Computed values

We ran HSE on SrPbCu2O2S2 [P3m1] (remark: doubtful: it includes the strain energy of another functional's geometry) and found that its E_f is -0.89 eV atom⁻¹.
When orthorhombic Cd5MgS4Se2 [Pmm2, #25] is calculated with DFT-LDA, the E_f is -0.75 eV atom⁻¹.
When hexagonal Li3AgTe [P6_3/m, #176] is calculated with SOGGA, the E_f is -0.40 eV atom⁻¹.
We ran r²SCAN on monoclinic WV2N [C2/m, #12] and found that its E_f is -0.63 eV atom⁻¹.